{"compound": "hafnium zirconium iridium antimonide Hf3Zr3IrSb2", "space_group": "P-62m", "method": "DFT (r2SCAN)", "formation energy [eV per atom]": -0.77}